formula & case & functional & remark & result \\
\hline
uncovered cubic TaN(100) in a distorted form & reaction MoCl5 → MoCl4* + Cl* at a full inhibitor layer of butylphosphonic acid (bound by BuPO3H2 → PC4H10O3* + ½ H2; 5.2 per nm²), less one molecule per cell,, 1.54 nm² supercell, gas pressure 10 Pa & transition-state theory on rev-vdW-DF2//r2SCAN+rVV10 & not checked against measurements; each molecule is taken to wait as the bound ion; from a constrained structure, not a true saddle; the adsorbed precursor is ionized, so this holds only at about one per cell; the ideal slab's distortion is peculiar to this cell; the reference layer relaxed to a lower form; the top may be a constrained point on the way into the layer; with estimated vibrations & k$_B$ T² d ln k/dT for the reaction from the adsorbed state at 400 °C 1.37 eV; log k (base 10, k in s⁻¹) for the surface reaction from the adsorbed state at 400 °C 0.2 \\
amorphous HfO$_2$ surface bearing 6.7 OH groups per nm² & reaction Hf(NMe2)4 → HfC8H24N4(H)* (in which the surface's O-H bond parts, with what it took from the surface in brackets; Hf(NMe2)4 = tetrakis(dimethylamido)hafnium) at a full inhibitor layer of isopropanol (bound by iPrOH + OH* → C3H7O* + H2O; 5.0 per nm²), 1.19 nm² supercell, gas pressure 10 Pa & transition-state theory on r2SCAN+rVV10 & not checked against measurements; one patch of a glass that a learned potential made; with estimated vibrations & k$_B$ T² d ln k/dT for the reaction from the adsorbed state at 250 °C 2.04 eV; base-10 logarithm of the Arrhenius A factor for reaction from the adsorbed precursor state in s⁻¹ at 250 °C 9.9; log k (base 10, k in s⁻¹) for the surface reaction from the adsorbed state at 250 °C -9.7; log10(forward TOF / s⁻¹) at 250 °C, without the back reaction -18.7 \\
bare Ru(0001) surface & reaction SiH2(NEt2)2 → C8H21N2Si* + H* (by C-H scission; SiH2(NEt2)2 = bis(diethylamino)silane) at a full inhibitor layer of butanethiol (bound by BuSH → C4H9S* + ½ H2; 5.7 per nm²), 1.57 nm² supercell, gas pressure 10 Pa & transition-state theory on r2SCAN+rVV10 & not checked against measurements; a higher saddle may lie on the way; an unconfirmed saddle; the inhibitors move aside, over an unknown barrier; with estimated vibrations & k$_B$ T² d ln k/dT for the reaction from the adsorbed state at 250 °C 2.68 eV; base-10 logarithm of the Arrhenius A factor for reaction from the adsorbed precursor state in s⁻¹ at 250 °C 11.4; log k (base 10, k in s⁻¹) for the surface reaction from the adsorbed state at 250 °C -14.4; lg(k$_{rev}$/s⁻¹), T = 250 °C 9.2; log10 of the reaction probability at 250 °C -28.6 \\
bare (100) face of TiN & reaction [C2H5S]* + Ru(EtCp)2 → EtCp* + [C2H5S]Ru(EtCp) (Ru(EtCp)2 = bis(ethylcyclopentadienyl)ruthenium) at a full inhibitor layer of diethyl sulfide (bound by Et2S → C2H5S* + C2H5*; 2.2 per nm²), 1.78 nm² supercell, gas pressure 10 Pa & transition-state theory on rev-vdW-DF2//r2SCAN+rVV10 & not checked against measurements; an unconfirmed saddle; with estimated vibrations & k$_B$ T² d ln k/dT for the reaction from the adsorbed state at 250 °C 1.50 eV; log k (base 10, k in s⁻¹) for the surface reaction from the adsorbed state at 250 °C -1.0; lg(k$_{rev}$/s⁻¹), T = 250 °C 12.6; log10(forward TOF / s⁻¹) at 250 °C, without the back reaction -8.5 \\
amorphous WO3 with 4.1 OH per nm² (a model of tungsten's native oxide), carrying the product of O-H* + RuCpEt(CO)2 → O-Ru(C5H5)(CO)2* + C2H6 & reaction Ru(C5H5)(CO)2* + H2 → RuH(C5H5)(CO)2* + H* (with that H on an atom that held the fragment, and then RuC7H6O2 leaves to the gas), 1.46 nm² cell, gas at 10 Pa & transition-state theory on r2SCAN+rVV10 & not checked against measurements; one patch of a glass that a learned potential made; the precursor's own reaction is doubtful & k$_B$ T² d ln k/dT for the reaction from the adsorbed state at 250 °C 1.17 eV; base-10 logarithm of the Arrhenius A factor for reaction from the adsorbed precursor state in s⁻¹ at 250 °C 12.4; log k (base 10, k in s⁻¹) for the surface reaction from the adsorbed state at 250 °C 1.1; lg(k$_{rev}$/s⁻¹), T = 250 °C 2.4; k$_B$ T² d ln k$_{des}$/dT for the gaseous product at 250 °C 0.77 eV; log10 of the frequency factor for desorption of the gaseous product in s⁻¹ at 250 °C 18.0 \\
bare β-Mo2N(001) & reaction MoO2Cl2 → MoO2Cl* + Cl*, 1.44 nm² cell, gas at 10 Pa & transition-state theory on rev-vdW-DF2//r2SCAN+rVV10 & this method missed its lab check on sticking probabilities; its electronic state is in doubt; r2SCAN+rVV10's magnetism here may be an artefact; the slab has a lower form & k$_B$ T² d ln k/dT for the reaction from the adsorbed state at 250 °C 0.39 eV; log k (base 10, k in s⁻¹) for the surface reaction from the adsorbed state at 250 °C 9.3; lg(k$_{rev}$/s⁻¹), T = 250 °C 11.9; log10(forward TOF / s⁻¹) at 250 °C, without the back reaction 4.2 \\
bare W(110) surface & reaction [C6H5N]H* + Hf(NMe2)4 → [C6H5N]Hf(NMe2)3* + HNMe2 (Hf(NMe2)4 = tetrakis(dimethylamido)hafnium) at a full inhibitor layer of aniline (bound by aniline → C6H6N* + ½ H2; 2.7 per nm²), less one molecule per cell,, 1.48 nm² supercell, gas pressure 10 Pa & transition-state theory on r2SCAN+rVV10 & not checked against measurements; with estimated vibrations & k$_B$ T² d ln k/dT for the reaction from the adsorbed state at 250 °C 0.41 eV; base-10 logarithm of the Arrhenius A factor for reaction from the adsorbed precursor state in s⁻¹ at 250 °C 8.5; log k (base 10, k in s⁻¹) for the surface reaction from the adsorbed state at 250 °C 4.6; lg(k$_{rev}$/s⁻¹), T = 250 °C 6.5; log10 of the reaction probability at 250 °C -5.2 \\
bare TiC(100) & reaction Hf(NMe2)4 → Hf(NMe2)3* + NMe2* (Hf(NMe2)4 = tetrakis(dimethylamido)hafnium), 1.21 nm² cell, gas at 10 Pa & transition-state theory on optB88-vdW//r2SCAN+rVV10 & r2SCAN+rVV10 missed its lab check on sticking probabilities; crowded by its periodic images & k$_B$ T² d ln k/dT for the reaction from the adsorbed state at 250 °C 1.05 eV; log k (base 10, k in s⁻¹) for the surface reaction from the adsorbed state at 250 °C 3.5; lg(k$_{rev}$/s⁻¹), T = 250 °C 7.1; log10(forward TOF / s⁻¹) at 250 °C, without the back reaction 3.4 \\
amorphous SiO$_2$ surface bearing 4.1 OH groups per nm² & reaction O-H* + MoCl5 → O-MoCl4* + HCl at a full inhibitor layer of octylphosphonic acid (bound by OctPO3H2 + OH* → PC8H18O3* + H2O; 4.1 per nm²), less one molecule per cell,, 1.45 nm² supercell, gas pressure 10 Pa & transition-state theory on optB88-vdW//r2SCAN+rVV10 & not checked against measurements; an unconfirmed saddle; one patch of a glass that a learned potential made; the reference layer relaxed to a lower form; the slab has a lower form; with estimated vibrations & k$_B$ T² d ln k/dT for the reaction from the adsorbed state at 400 °C 1.15 eV; log k (base 10, k in s⁻¹) for the surface reaction from the adsorbed state at 400 °C 3.2; lg(k$_{rev}$/s⁻¹), T = 400 °C 1.6; log10 of the reaction probability at 400 °C -7.5 \\
4H-SiC(0001) with 1 ML of H (one atop each surface Si) & reaction Ru(dmbd)(CO)3 → Ru(dmbd)(CO)2* + CO (Ru(dmbd)(CO)3 = tricarbonyl(2,3-dimethylbutadiene)ruthenium), 0.98 nm² supercell, gas pressure 10 Pa & transition-state theory on rev-vdW-DF2//r2SCAN+rVV10 & this method missed its lab check on sticking probabilities; on the hexagonally stacked one of this polytype's two terraces & k$_B$ T² d ln k/dT for the reaction from the adsorbed state at 250 °C 1.71 eV; log k (base 10, k in s⁻¹) for the surface reaction from the adsorbed state at 250 °C -2.9; lg(k$_{rev}$/s⁻¹), T = 250 °C 9.9; log10 of the reaction probability at 250 °C -17.5 \\
bare Cu(111) & reaction HfCp(NMe2)3 → C11H22HfN3* + H* (by C-H scission; HfCp(NMe2)3 = (cyclopentadienyl)tris(dimethylamido)hafnium) at a full inhibitor layer of butanoic acid (bound by nPrCOOH → C4H7O2* + ½ H2; 6.1 per nm²), 1.48 nm² cell, gas at 10 Pa & transition-state theory on optB88-vdW//r2SCAN+rVV10 & not checked against measurements; a surface atom is drawn up, over an unknown barrier; from a constrained structure, not a true saddle; the inhibitors move aside, over an unknown barrier; with estimated vibrations & k$_B$ T² d ln k/dT for the reaction from the adsorbed state at 250 °C 3.27 eV; log k (base 10, k in s⁻¹) for the surface reaction from the adsorbed state at 250 °C -18.7; log10 of the reaction probability at 250 °C -31.7 \\
amorphous MoO3 with 4.1 OH per nm² (a model of molybdenum's native oxide), carrying the product of Ru(dmbd)(CO)3 → Ru(dmbd)(CO)2* + CO & reaction Ru(dmbd)(CO)2* + H2 → RuH(dmbd)(CO)2* + H* (with that H on an atom that held the fragment), 1.46 nm² supercell, gas pressure 10 Pa & transition-state theory on r2SCAN+rVV10 & not checked against measurements; from a constrained structure, not a true saddle; its electronic state is in doubt; one patch of a glass that a learned potential made; the adsorbed and transition states count from slightly different forms of the surface; the precursor's own reaction is doubtful; the reference surface relaxed to a lower form; with estimated vibrations & k$_B$ T² d ln k/dT for the reaction from the adsorbed state at 250 °C 0.73 eV; base-10 logarithm of the Arrhenius A factor for reaction from the adsorbed precursor state in s⁻¹ at 250 °C 13.5; log k (base 10, k in s⁻¹) for the surface reaction from the adsorbed state at 250 °C 6.5 \\
amorphous Al$_2$O$_3$ surface bearing 7.2 OH groups per nm² & reaction O-H* + InCp → O-In* + CpH (InCp = (cyclopentadienyl)indium) at a full inhibitor layer of (dimethylamino)trimethylsilane (bound by SiMe3(NMe2) + H* → SiC3H9* + C2H7N; 2.7 per nm²), 1.11 nm² supercell, gas pressure 10 Pa & transition-state theory on HSE06-D3(BJ)//r2SCAN+rVV10 & not checked against measurements; one patch of a glass that a learned potential made; the slab has a lower form; with estimated vibrations & k$_B$ T² d ln k/dT for the reaction from the adsorbed state at 250 °C 0.86 eV; log k (base 10, k in s⁻¹) for the surface reaction from the adsorbed state at 250 °C 4.2; lg(k$_{rev}$/s⁻¹), T = 250 °C 3.0; log10 of the first-order rate constant for desorption of the gaseous product in s⁻¹ at 250 °C 12.7; log10 of the reaction probability at 250 °C -6.7 \\
Si(100)-(2×1), with one Cl on each dimer atom & reaction SnCl4 → SnCl3* + Cl* (opening one of the surface's Si-Si bonds), 1.18 nm² cell, gas at 10 Pa & transition-state theory on optB88-vdW//r2SCAN+rVV10 & r2SCAN+rVV10 missed its lab check on sticking probabilities; an approximate top, which may be no true saddle; its electronic state is in doubt; with estimated vibrations & k$_B$ T² d ln k/dT for the reaction from the adsorbed state at 250 °C 1.74 eV; log k (base 10, k in s⁻¹) for the surface reaction from the adsorbed state at 250 °C -4.0; lg(k$_{rev}$/s⁻¹), T = 250 °C 9.4; log10(forward TOF / s⁻¹) at 250 °C, without the back reaction -12.7 \\
amorphous Ta$_2$O$_5$ surface bearing 4.7 OH groups per nm² & reaction O-H* + MoCp2H2 → O-MoH(C5H5)2* + H2 (MoCp2H2 = bis(cyclopentadienyl)dihydridomolybdenum), 1.27 nm² supercell, gas pressure 10 Pa & transition-state theory on HSE06-D3(BJ)//r2SCAN+rVV10 & r2SCAN+rVV10 missed its lab check on sticking probabilities; a lower path may exist; a structure isn't fully relaxed; one patch of a glass that a learned potential made; the slab has a lower form & k$_B$ T² d ln k/dT for the reaction from the adsorbed state at 250 °C 1.58 eV; log k (base 10, k in s⁻¹) for the surface reaction from the adsorbed state at 250 °C -2.4; lg(k$_{rev}$/s⁻¹), T = 250 °C -0.5; log10 of the reaction probability at 250 °C -5.8 \\
bare Mo(110) surface & reaction MoF6 → MoF4* + F* + F* at a full inhibitor layer of butanethiol (bound by BuSH → C4H9S* + ½ H2; 5.9 per nm²), 1.54 nm² supercell, gas pressure 10 Pa & transition-state theory on rev-vdW-DF2//r2SCAN+rVV10 & not checked against measurements; each molecule is taken to wait as the bound ion; from a constrained structure, not a true saddle; the adsorbed precursor is ionized, so this holds only at about one per cell; the inhibitors move aside, over an unknown barrier; the top may be a constrained point on the way into the layer; with estimated vibrations & k$_B$ T² d ln k/dT for the reaction from the adsorbed state at 400 °C 1.82 eV; log k (base 10, k in s⁻¹) for the surface reaction from the adsorbed state at 400 °C -1.4; log10(forward TOF / s⁻¹) at 400 °C, without the back reaction -4.2 \\